First-principles data

- single H trapped at an O vacancy in amorphous In–Hf–O with an In:Hf cation ratio of 5:1, charge state -1, H–In bond lengths 1.84, 2.09 and 2.18 Å, nearest H–O distance 2.42 Å: r2SCAN (remark: a learned potential made the glass; this method's wavenumbers just missed their lab check) highest harmonic wavenumber of H 1509 cm-1, Bader charge of H -0.52 e
- hydrogen interstitial defect in a-In-Al-O, In/Al = 2/1, charge -1, H coordinated by 2 In (1.76 Å, 1.96 Å), nearest-neighbour O of H at 2.27 Å: r2SCAN (remark: a learned potential made the glass; this method's wavenumbers just missed their lab check) highest harmonic wavenumber of H 1764 cm-1, Bader charge of H -0.40 e
- an O vacancy holding one H in amorphous In-Ga oxide (In:Ga = 2:1), charge -1, with H bonded to Ga at 1.86 Å, In at 1.89 Å, and 2.55 Å from the nearest O: r2SCAN (remark: a learned potential made the glass; this method's wavenumbers just missed their lab check) highest harmonic wavenumber of H 1420 cm-1, Bader charge of H -0.50 e
- V_O containing one H in amorphous Al_1Sn_2Zn_4O_x, charge state +1, H–Zn bond lengths 1.60, 1.79 and 2.12 Å, nearest H–O distance 2.56 Å: r2SCAN (remark: a learned potential made the glass; this method's wavenumbers just missed their lab check) highest harmonic wavenumber of H 1723 cm-1, Bader charge of H -0.44 e